Computed values

DFT-HSE06 run on PbS₃Sn₂ in P3̄m1, #164, (112̄0) surface, 8.2 Å film finished: electron affinity (EA) = 3.3 eV
DFT-HSE06 run on Rh2Pd13 in P-1, (010) surface, 11.6 Å film finished: electronic density of states near the Fermi level (within about 0.2 eV) = 0.576 states/eV per atom, spin polarisation near the Fermi level = -66.57 %, maximum spin magnetic moment on a single atom = 1.677 μ_B
DFT-PBEsol run on Al₂As₃In in Pmn2₁, #31 finished: longitudinal wave speed c_L in a polycrystal = 5.027 km s⁻¹, isotropic aggregate V_S = 2.795 km s⁻¹, Debye temperature (elastic) = 319.2 K
DFT-r2SCAN run on TaCo2Cu in Fm-3m finished: electronic density of states near the Fermi level (within about 0.4 eV) = 0.441 states/eV per atom